First-principles data

Compound	System	Method	Remark	Result
amorphous gallium zinc oxide with an atomic Ga:Zn ratio of 2:1	Ga atom (with a share of the trapped electrons; neighbours O at 1.91, 1.93 and 1.94 Å; nearest metal Zn at 2.37 Å; 4.08 Å from the defect) at an O vacancy holding one H (charge -1; as H on metal; the missing O was bonded to 2 Ga and 2 Zn; nearest metals Ga at 1.6 Å, Ga at 2.1 Å, Zn at 2.4 Å, Zn at 3.3 Å and Zn at 3.4 Å)	r2SCAN	such values missed their lab check; a learned potential made the glass; metals trap two of the electrons; includes a lasting rearrangement of the glass	⁷¹Ga C_Q -30.8 MHz; EFG tensor asymmetry 0.50
the aqueous oxidation of the Si-Si bond of SiH2-Si on an edge of a ten-atom cage cut from silicon and capped with H, as on a (100) face (a cluster model of silicon) by H2O2 with HCl	3 further explicit waters, etchant at 1 mol/L, its parts already together, one-step oxidation	LC-ωPBE-D3(BJ)/SMD//B3LYP-D4	this method missed its lab check	relative Gibbs energy of the pre-reactive complex (25 °C, separated reactants as zero) 24.0 kJ/mol; Gibbs energy of the transition state relative to the separated reactants (2 Si-O bonds form, Si-Si breaks, O-O breaks and 2 H transfers, 25 °C) 148.9 kJ/mol; ΔG of the product complex vs. separated reactants (25 °C) -441.1 kJ/mol